First-principles data

crystal & symmetry & system & functional & remark & result \\
\hline
bixbyite In₂O₃ & - & interstitial gold atom (Auᵢ) & r2SCAN meta-GGA & this charge state isn't settled & Bader charge of the Au atom in charge state +3 0.88 e \\
AlAs & - & interstitial gold atom (Auᵢ) & r2SCAN meta-GGA & this charge state isn't settled & Bader charge of the Au atom in charge state +1 -0.88 e; Bader charge of the Au atom in charge state -1 -1.34 e \\
anatase (TiO₂) & - & gold substituting for titanium (Au(Ti)) & r2SCAN meta-GGA & this charge state isn't settled & Bader charge of the Au atom in charge state +3 1.72 e \\
alpha-Al₂O₃ & - & interstitial gold atom (Auᵢ) & r2SCAN meta-GGA & this charge state isn't settled & Bader charge of the Au atom in charge state -3 -2.14 e \\
wurtzite GaN & P63mc & Au on Ga's site & r2SCAN meta-GGA & - & Bader charge of the Au atom in charge state +1 0.71 e; Bader charge of the Au atom in charge state -1 0.38 e; Bader charge of the Au atom in charge state -2 0.14 e \\
zinc-blende GeSi & - & gold substituting for silicon (Au(Si)) & r2SCAN meta-GGA & - & Bader charge of the Au atom in charge state 0 -0.64 e; Bader charge of the Au atom in charge state -1 -0.72 e \\
4H-SiC & P63mc & interstitial Au & r2SCAN meta-GGA & the guest may have taken a host atom's site & Bader charge of the Au atom in charge state +2 -0.06 e \\
CdTe & - & gold substituting for cadmium (Au(Cd)) & r²SCAN+rVV10 & - & Bader charge of the Au atom in charge state -1 -0.24 e \\
sinoite (Si₂ON₂) & - & interstitial gold atom (Auᵢ) & r2SCAN meta-GGA & this charge state isn't settled & Bader charge of the Au atom in charge state -3 -1.03 e \\
HfO2 & Pca21 & Au on Hf's site & r2SCAN meta-GGA & - & Bader charge of the Au atom in charge state +1 1.67 e; Bader charge of the Au atom in charge state 0 1.42 e; Bader charge of the Au atom in charge state -1 1.23 e; Bader charge of the Au atom in charge state -2 0.93 e; Bader charge of the Au atom in charge state -3 0.45 e \\
2H-WS2 & P63/mmc & interstitial Au & r²SCAN+rVV10 & - & Bader charge of the Au atom in charge state +1 0.26 e; Bader charge of the Au atom in charge state 0 0.25 e; Bader charge of the Au atom in charge state -1 0.11 e \\
GeSi₃ & P4̄m2 & gold substituting for germanium (Au(Ge)), alloy with an ordered atomic arrangement & r2SCAN meta-GGA & this charge state isn't settled; may be far off, from a poor partition & Bader charge of the Au atom in charge state +1 -1.13 e \\
ZnInGaO4 & R3m & interstitial Au & r2SCAN meta-GGA & the guest may have taken a host atom's site & Bader charge of the Au atom in charge state +3 1.10 e \\
baddeleyite (ZrO₂) & - & interstitial gold atom (Auᵢ) & r2SCAN meta-GGA & - & Bader charge of the Au atom in charge state +3 1.04 e; Bader charge of the Au atom in charge state +1 0.33 e; Bader charge of the Au atom in charge state -1 -0.47 e \\
wurtzite ZnO & P63mc & interstitial Au & r2SCAN meta-GGA & - & Bader charge of the Au atom in charge state +1 0.30 e \\
AlN & - & interstitial gold atom (Auᵢ) & r2SCAN meta-GGA & - & Bader charge of the Au atom in charge state +2 0.04 e; Bader charge of the Au atom in charge state +1 -0.16 e; Bader charge of the Au atom in charge state 0 -0.74 e; Bader charge of the Au atom in charge state -1 -1.22 e \\
2H-WSe₂ & - & gold substituting for tungsten (Au(W)) & r²SCAN+rVV10 & - & Bader charge of the Au atom in charge state +1 0.03 e; Bader charge of the Au atom in charge state 0 0.03 e \\
diamond (C) & - & interstitial gold atom (Auᵢ) & r2SCAN meta-GGA & the guest may have taken a host atom's site & Bader charge of the Au atom in charge state +2 0.63 e \\
beta-Si3N4 & P63/m & Au on Si's site & r2SCAN meta-GGA & this charge state isn't settled & Bader charge of the Au atom in charge state +1 1.02 e; Bader charge of the Au atom in charge state 0 0.95 e; Bader charge of the Au atom in charge state -1 0.81 e \\